[DFT (LDA)] Rb2Sn2O3 [R-3m], neutral missing tin atom, 28 atoms per supercell (remark: doubtful): total spin magnetic moment of the cell = 0.135 μ_B, maximum spin magnetic moment on a single atom = 0.013 μ_B
[DFT-r2SCAN] ZnPbSe2 [P4/mmm] (remark: doubtful): 589 nm refractive index = 4.844
[optB88-vdW] Ti3TaAl2C2 (11-20) surface [P3m1], 6.1 Å thick film (remark: doubtful: it includes the strain energy of another functional's geometry): γ_surf = 2.68 J/m²
[DFT-r2SCAN] PdCu3Ga3 [P6_3/m]: formation energy from the elements = -0.22 eV/atom
[HISS] Ir3Rh5 (110) surface [P4/mmm], 7.6 Å thick film: calculated bandgap = 0.00 eV
[DFT-r2SCAN] ZnCN2 [C2], substitutional arsenic impurity at the nitrogen site, sublattice concentration 1/16: energy of substitution = 2.30 eV
[DFT-r2SCAN] PdAl3 (100) surface [Pnma], 13.4 Å thick film: γ_surf = 1.48 J/m²
[MS-B86bl] CaPd2In7 [I4/mmm]: density of electronic states g(E) within roughly 0.4 eV on either side of the Fermi level = 0.359 states/eV per atom
[r2SCAN+rVV10] Ta6W5Al [Immm]: formation energy from the elements = -0.12 eV/atom
[DFT-r2SCAN] CaZn3F8 [Cm]: lattice parameter a = 12.44 Å, b-axis length = 3.901 Å, lattice constant c = 6.498 Å
[DFT-PBEsol] Ca4Ag2InGa [R-3m], (11-20) surface, 10.4 Å film: calculated bandgap = 0.00 eV
[HSE12+SOC] SnSCNF [Pnma], neutral missing tin atom, 40 atoms per supercell: calculated largest E_g near the Fermi energy = 2.766 eV, calculated ε(lowest unoccupied) − ε(highest occupied) = 0.706 eV
[r2SCAN+D4] K2Li3Br5 (010) surface [C2/m], 8.4 Å thick film: E_vac − E_VBM = 6.52 eV
[rVV10] PtSnV2Se8 [C2/m], freestanding sheet, 2 ML (remark: doubtful: the cells may differ in a second way, such as a distortion that only some of them made, so their differences needn't come from the stated change): cleavage energy E_cl = 0.44 J/m²
[DFT-HSE06] In4Ga2P3As3 [Pm]: calculated largest E_g near the Fermi energy = 0.887 eV, calculated ε(lowest unoccupied) − ε(highest occupied) = 0.887 eV
[r2SCAN+D3(BJ)] Li4BaBi2 (10-11) surface [R-3m], 12.4 Å thick film: E_vac − E_VBM = 3.18 eV